Calculations on NaIn3As2S2 in P-4m2 with DFT (PBEsol) yield a formation energy from the elements of -0.5 eV/atom.
Calculations on Cu7Si2 in P-3m1 with PET-OMat-S (machine-learned potential) yield a formation energy from the elements of 0.0 eV/atom.